With MS2, we obtain for ZrNi (R-3m) (at 7.5 GPa) (remark: doubtful: it includes the strain energy of another functional's geometry) an enthalpy relative to the P4/nmm structure of 172.2 meV/atom. With DFT-LDA, we obtain for Pb$_{2}$SSe (Pmmn) (at a pressure of 1.5 GPa) (remark: doubtful: it includes the strain energy of another functional's geometry) an enthalpy relative to the P4/nmm structure of -1.68 meV/atom. With PW91, we obtain for Hg$_{2}$STe (P4/mmm) (at a pressure of 3 GPa) (remark: doubtful: it includes the strain energy of another functional's geometry) an enthalpy relative to the P4/nmm structure of 34.12 meV/atom.